Within r²SCAN, lead solute at the Σ5 (210)[001] coincidence-site-lattice symmetric tilt boundary in bcc molybdenum (in the boundary plane on an Mo site, 1 solute per 0.89 nm²) (remark: this method missed its lab check) is found to have a ΔE_seg (bulk Mo substitutional reference, negative = exothermic segregation) of -0.70 eV.